Simulation summary

## N on S's site beside a vacancy of S across the layer in free-standing monolayer 2H-WS2
r²SCAN+rVV10 + SOC results
remark: such values missed their lab check
(+/0) level relative to the valence band maximum: 0.40 eV
(+/0) level's depth below the conduction band minimum: 1.31 eV
ε(+1/0) vs. vacuum: -5.32 eV
(0/−) level relative to the valence band maximum: 1.25 eV
(0/−) level's depth below the conduction band minimum: 0.46 eV
ε(0/-1) vs. vacuum: -4.47 eV

## monoclinic As₂Se₃, Sb on the Se site (Sb_Se), Wyckoff position 4e, coordinated by 2 As at 2.45 Å on average
G₀W₀@r²SCAN + r²SCAN+rVV10 relaxation energies results
remark: not converged with the cell's size; not checked against measurements
(+/0) level relative to the valence band maximum: 0.61 eV
(0/−) level relative to the valence band maximum: 1.11 eV

## Nb-doped 2H-MoTe₂ monolayer (free-standing) with Nb replacing Mo and a neighbouring adsorbed H atom
HSE06 results
remark: the same atoms are lower as another defect; such values missed their lab check
(+/0) level relative to the valence band maximum: -0.14 eV
(+/0) level's depth below the conduction band minimum: 1.71 eV
ε(+1/0) vs. vacuum: -5.35 eV

## an extra Zn atom in organosilicate glass (SiCOH) with two methyl groups to three Si, mean over cells' lowest sites
r²SCAN results
remark: not checked against measurements; the glass is a bond-switching model
(2+/0) level relative to the valence band maximum: 2.08 eV